Calculated properties

Within rev-vdW-DF2, HCN adsorbed on the silicon-terminated (112) face of tetragonal WSi$_{2}$ already covered with 12.1 nitrogen atoms per square nanometer (1.24 nm² cell) (remark: the surface itself rearranges; the layer rearranges into a lower form than its reference; the layer has a lower arrangement that the search missed; may include a further rebuilding of the surface) is found to have a net adsorbate charge (Bader partitioning of the electron density) of -1.89 e, a ΔΦ$_{ads}$ of -0.12 eV and a highest harmonic wavenumber of the adsorbate of 3034 cm-1.

Within rev-vdW-DF2, CH3CH(CH3)CH3 adsorbed on Al-terminated γ-TiAl(110) precovered with 4.4 Al(CH3) per nm² (1.37 nm² cell) is found to have a net adsorbate charge (Bader partitioning of the electron density) of -0.03 e, a ΔΦ$_{ads}$ of -0.05 eV and a highest harmonic wavenumber of the adsorbate of 3003 cm-1.

NbBr5 adsorbed on Si-terminated NbSi2(10-12) precovered with 6.5 Br per nm² (1.53 nm² cell) was studied in rev-vdW-DF2 (remark: the surface itself rearranges), where its net adsorbate charge (Bader partitioning of the electron density) equals -0.12 e, its ΔΦ$_{ads}$ equals 0.06 eV and its highest harmonic wavenumber of the adsorbate equals 311 cm-1.

Within r2SCAN+rVV10, the CH$_{4}$/TaC(100) adsorption system with a bare substrate (coverage 0.78 per nm², intact) is found to have a Bader net charge on the adsorbed molecule or its fragments of -0.03 e and a change in work function on adsorption (ΔΦ) of -0.15 eV.

MoO$_{2}$Cl$_{2}$ on Mo(321) with 7.2 preadsorbed CO per nm² (1.11 nm² cell) was studied in rev-vdW-DF2 (remark: the layer rearranges into a higher form than its reference, and a lower one may exist; it may split as it lands), where its net adsorbate charge (Bader partitioning of the electron density) equals -2.11 e, its ΔΦ$_{ads}$ equals 0.19 eV and its highest harmonic wavenumber of the adsorbate equals 506 cm-1.

Within r2SCAN+rVV10, the β-Si$_{3}$N$_{4}$(10$\bar{1}$0) surface bearing 4.5 NH$_{2}$ and 4.5 NH per nm², with adsorbed O$_{3}$ (coverage 0.76 per nm², intact) (remark: the gap nearly closes, so it's sensitive to the cell and method; at best metastable, as a reacted form is lower in r2SCAN+rVV10) is found to have a Bader net charge on the adsorbed molecule or its fragments of -0.58 e, a ΔE$_{vac}$ on adsorption of 0.57 eV and an absolute Hirshfeld spin moment of the adsorbate of 0.62 Bohr magnetons.

HCOOH adsorbate on Ru(10$\bar{1}$5) with a preadsorbed chd density of 1.2 nm⁻² (1.69 nm² cell, chd: 1,3-cyclohexadiene) was studied in rev-vdW-DF2, where its net adsorbate charge (Bader partitioning of the electron density) equals -0.51 e, its ΔΦ$_{ads}$ equals 0.05 eV and its highest harmonic wavenumber of the adsorbate equals 3411 cm-1.

Within r2SCAN+rVV10, EtSH adsorbed on bare amorphous HfO2 (coverage 0.84 per nm², intact) (remark: one small patch, and a learned potential made the glass; at best metastable, as a reacted form is lower in r2SCAN+rVV10) is found to have a Bader net charge on the adsorbed molecule or its fragments of 0.07 e and a ΔE$_{vac}$ on adsorption of -0.51 eV.